Simulation summary

1. HfMnZn11 [#12]: r2SCAN absolute local spin moment on Mn including SOC 3.50 Bohr magnetons
2. IrNiO4 [#13]: r²SCAN+U absolute local spin moment on Ni including SOC 1.52 Bohr magnetons, absolute local spin moment on Ir including SOC 0.73 Bohr magnetons
3. O3PaRa [#62]: r2SCAN absolute local spin moment on Pa including SOC 0.72 Bohr magnetons
4. Cr2Te4Zr [#12]: r²SCAN+rVV10 absolute local spin moment on Cr including SOC 3.53 Bohr magnetons, absolute local spin moment on Zr including SOC 0.45 Bohr magnetons, absolute local spin moment on Te including SOC 0.13 Bohr magnetons, total spin moment M_spin with spin–orbit coupling (SOC) 7.79 μB per formula unit
5. CsO3PuRb [#15]: r²SCAN+U absolute local spin moment on Pu including SOC 3.20 Bohr magnetons, total spin moment M_spin with spin–orbit coupling (SOC) 3.86 μB per formula unit
6. CoNiSnTi [#216]: r2SCAN absolute local spin moment on Co including SOC 1.45 Bohr magnetons
7. Ni2Se6Ta [#12]: r²SCAN+rVV10 absolute local spin moment on Ni including SOC 0.34 Bohr magnetons, total spin moment M_spin with spin–orbit coupling (SOC) 0.86 μB per formula unit
8. NpO6Pb2Zn [#14]: r²SCAN+U absolute local spin moment on Np including SOC 0.96 Bohr magnetons
9. Br6FrNp [#166]: r²SCAN+U absolute local spin moment on Np including SOC 2.29 Bohr magnetons
10. Fe3IrPt4 [Pmma]: r2SCAN absolute local spin moment on Fe including SOC 3.30 Bohr magnetons, absolute local spin moment on Ir including SOC 0.35 Bohr magnetons, absolute local spin moment on Pt including SOC 0.31 Bohr magnetons, total spin moment M_spin with spin–orbit coupling (SOC) 11.06 μB per formula unit
11. BeCrKTe3 [#63]: r²SCAN+rVV10 absolute local spin moment on Cr including SOC 3.28 Bohr magnetons, total spin moment M_spin with spin–orbit coupling (SOC) 3.07 μB per formula unit
12. KPuO2 [R-3m]: r2SCAN absolute local spin moment on Pu including SOC 4.23 Bohr magnetons, total spin moment M_spin with spin–orbit coupling (SOC) 4.85 μB per formula unit
13. TiWO4 [P2/m]: r²SCAN+U absolute local spin moment on W including SOC 0.84 Bohr magnetons
14. NbNi8Pt3 [P3m1]: r2SCAN absolute local spin moment on Pt including SOC 0.10 Bohr magnetons, total spin moment M_spin with spin–orbit coupling (SOC) 4.66 μB per formula unit
15. Fe2IrPt [#139]: r2SCAN absolute local spin moment on Fe including SOC 3.28 Bohr magnetons
16. LiN2Pu [#141]: r2SCAN absolute local spin moment on Pu including SOC 2.75 Bohr magnetons, absolute local spin moment on N including SOC 0.19 Bohr magnetons, total spin moment M_spin with spin–orbit coupling (SOC) 2.83 μB per formula unit